Simulation summary

a free pair of neutral rubidium and silver atoms (lowest electronic state found, classical scattering by the repulsive part of the potential, by centre-of-mass energy) was studied in scalar-relativistic PBE0 (remark: not checked against measurements), where its momentum transfer cross-section σmt at a collision energy of 100 eV equals 4.80 Å², its momentum transfer cross-section σmt at a collision energy of 300 eV equals 3.07 Å², its momentum transfer cross-section σmt at a collision energy of 1000 eV equals 1.74 Å² and its momentum transfer cross-section σmt at a collision energy of 3000 eV equals 0.911 Å².

An O atom (bonded to 3 In and 1 Ga at 1.93 to 2.61 Å) in amorphous In-Ga-Zn-O (In:Ga:Zn = 4:1:1) (defect-free, quenched sample 3) was studied in LAK on r2SCAN geometries (remark: such values missed their lab check; a learned potential made the glass), where its electric quadrupole coupling constant C_Q of the O-17 nucleus equals 4.36 MHz.

Within PBEsol ΔSCF on r2SCAN+rVV10 geometries, a B atom (in B2H6; bonded to 4 H) of reacted B2H6 (rearranged) on amorphous Si3N4 surface with 4.3 NH2 and 4.3 NH groups per nm² (coverage 0.86 per nm²) (remark: not checked against measurements; one small patch, and a learned potential made the glass; the surface is metastable, as it has a lower form; other products may be lower) is found to have a B 1s BE shift (reference: B attached to B and 4 H in B2H6 vapor) of -4.47 eV.

The reaction MoCl5 → MoCl4* + Cl* at a full inhibitor layer of butanethiol (bound by BuSH + OH* → C4H9S* + H2O; 2.7 per nm²), less one molecule per cell, on a-TiO2 (4.1 OH/nm²) (1.46 nm² cell) was studied in optB88-vdW//r2SCAN+rVV10 (remark: not checked against measurements; one patch of a glass that a learned potential made), where its reaction energy from the separated reactants to the adsorbed products equals -1.45 eV.

Within PBE0-D3(BJ)//ωB97X-D3(BJ), gas-phase negative ion formation via e⁻ + GeH(NH2)3 → Ge(NH2)3 + H⁻ (remark: not checked against measurements) is found to have a 0 K thermochemical limit for the reaction of 2.69 eV.

SiCl2 on the Si-terminated (110) surface of Mo5Si3 was studied in rev-vdW-DF2 (remark: this method missed its lab check), where its adsorption energy E_ads (negative = bound) equals -2.56 eV and its energy of formation from HCl(g), SiH4(g) and H2(g) equals -2.76 eV.

Within HSE06 ΔSCF on r2SCAN geometries, the nitrogen interstitial (N_{i}) in monoclinic HfO2 (charge +1, atom: O with 1 N at 1.47 Å and 3 Hf at 2.13 to 2.36 Å, 1.5 Å from the defect) (remark: such values missed their lab check) is found to have an O 1s core-level shift relative to the same site in the perfect crystal of 2.45 eV and an O 1s core-level binding energy shift relative to the average over O sites in the perfect crystal of 2.19 eV.

Within rev-vdW-DF2, O in place of one Si atom 2.8 Å below the Si/Ti-terminated C54-TiSi2(131) surface (axes a < b < c, O relaxes off the site) is found to have a height h of O above the top atoms of the bare surface of -2.83 Å, a displacement Δr of O from its nominal lattice site of 1.31 Å, a nearest-neighbor O–Si distance of 1.77 Å, a nearest-neighbor O–Ti distance of 1.95 Å, an atoms-in-molecules (AIM) charge of oxygen of -1.43 e and a Δr_max (host atoms) of 0.38 Å.

gaseous VCl⁻ (quartet, anion of: vanadium monochloride) was studied in ωB97X-D3(BJ), where its V–Cl separation equals 2.340 Å.

Within r²SCAN, a Ga atom (bonded to 5 O at 1.83 to 2.18 Å) in low-density amorphous InGaZnO4 (5.53 g/cm³) (defect-free, quenched sample 2) (remark: such values missed their lab check; a learned potential made the glass) is found to have a ⁷¹Ga quadrupolar coupling constant C_Q of 20.7 MHz and an electric-field-gradient (EFG) asymmetry η of 0.58.

The reaction [C11H19O2]* + Ru(tmm)(CO)3 → [C11H19O2]Ru(tmm)(CO)2* + CO (Ru(tmm)(CO)3 = tricarbonyl(trimethylenemethane)ruthenium) at a full inhibitor layer of 2,2,6,6-tetramethyl-3,5-heptanedione (enol) (bound by Hthd + OH* → C11H19O2* + H2O; 1.4 per nm²), less one molecule per cell, on a-SiO2 (4.1 OH/nm²) (1.45 nm² cell) was studied in r2SCAN+rVV10 (remark: not checked against measurements; from a constrained structure, not a true saddle; one patch of a glass that a learned potential made; the slab has a lower form), where its TS energy relative to separated reactants equals 3.40 eV and its activation barrier relative to the adsorbed state equals 4.22 eV.

An O atom (neighbours In at 2.08 Å (which has 4 O), In at 2.09 Å (6 O), Ga at 2.21 Å (6 O), In at 2.60 Å (7 O); 3.53 Å from the defect) at an O vacancy (charge +1; the missing O was bonded to 2 In and 2 Ga; nearest metals In at 1.8 Å, Ga at 2.0 Å, In at 2.3 Å, Ga at 2.8 Å and Ga at 3.4 Å) in a-In-Ga-O (cation ratio In:Ga = 2:1) was studied in r²SCAN (remark: not checked against measurements; a learned potential made the glass; it may ionize in a larger cell; this form is never the stable one in HSE06), where its isotropic component of the ¹⁷O hyperfine tensor equals -18.6 MHz, its principal ¹⁷O HFCC (smallest in magnitude) equals -10.4 MHz, its intermediate-magnitude ¹⁷O A-tensor principal component equals -10.7 MHz and its largest-magnitude principal value of the ¹⁷O hyperfine tensor equals -34.5 MHz.

Within PBEsol on r2SCAN geometries, fluorine replacing oxygen at the prismatic stacking fault on the (11-20) plane in ZnO [P63mc, no. 186] (with a shift of 1/2[1-101], charge +1) (remark: not checked against measurements) is found to have an E_seg at the site nearest the fault plane, negative for binding of -0.311 eV.

Within r2SCAN molecular dynamics, one impact of a neutral 35 eV Ar atom on bare W(110) (incident along the normal, on a line that passes 0.87 Å from W at the top and 0.84 Å from W 2.1 Å below the top, slab at 0 K, depths below the host's highest atom, negative above it) (remark: one trajectory, not a mean) is found to have a ΔE_pot at 128.1 fs of 10.08 eV and a ΔE_pot at 338.1 fs of 5.57 eV.

Within r2SCAN-D4//ωB97X-D3(BJ), the EI fragmentation InO + e⁻ → O⁺ + In + 2e⁻ in the gas phase (remark: not checked against measurements) is found to have a 0 K thermochemical limit for the reaction of 17.17 eV.

the splitting of adsorbed cyclo[CH(SiH)CHCHCHCH] into surface-bound Cp and SiH fragments on the IrSi(011) slab terminated by silicon (cell edges b < a < c) was studied in r2SCAN+rVV10//rev-vdW-DF2 (remark: not checked against measurements), where its energy of reaction with all species adsorbed separately equals 0.37 eV.